DFT results

## orthorhombic TcMn2C (space group Pnma)
DFT-r2SCAN results
heat of formation: 0.01 eV atom⁻¹